{"formula": "WVS3Se", "sg": "P3m1", "xc": "rVV10", "atomic volume [Å3/atom]": 18.9}
{"formula": "barium trisulfide", "sg": "Aea2", "xc": "PBEsol+D3(BJ)", "ΔHf [eV/atom]": -1.46}
{"formula": "MgTi2Mo", "sg": "P4/mmm", "xc": "DFT-PBEsol", "remark": "doubtful", "intraband plasma frequency ωp (E ∥ c) [eV]": 3.300}
{"formula": "CaNiGeH", "sg": "P4/nmm", "xc": "BEEF-vdW", "density of electronic states g(E) within roughly 0.2 eV on either side of the Fermi level [states/eV per atom]": 0.348}
{"formula": "chromic chloride", "sg": "R-3c", "xc": "DFT-r2SCAN", "remark": "without LO-TO splitting", "highest-frequency Γ mode without LO–TO splitting [cm-1]": 334}
{"formula": "MoRu3", "sg": "I4/mmm", "xc": "SCAN+rVV10", "atomic volume [Å3/atom]": 13.9}
{"formula": "zinc silicon diarsenide", "sg": "I-42d", "case": "fixed ZnSiP2 cell", "xc": "DFT-r2SCAN", "mean nearest-neighbour distance [Å]": 2.291, "As-site bond length averaged over the 4 nearest neighbours [Å]": 2.307}
{"formula": "rhombohedral double perovskite Ba2BiSbO6", "xc": "DFT-PBEsol", "remark": "without LO-TO splitting", "highest-frequency Γ mode without LO–TO splitting [cm-1]": 656}
{"formula": "In4NSb3", "sg": "Pmm2", "xc": "HSEsol", "calculated band gap [eV]": 0.00}
{"formula": "ordered Zr2Sn0.75Ge0.25", "sg": "P422", "xc": "DFT-r2SCAN", "ΔHf [eV/atom]": -0.58}
{"formula": "Pb4CdSnS6", "sg": "P-3m1", "xc": "B1WC", "calculated minimum direct band gap [eV]": 0.906}
{"formula": "ScLu2TaO7", "sg": "Cmcm", "xc": "DFT-PBEsol", "effective mass of electrons [m_0]": 1.01}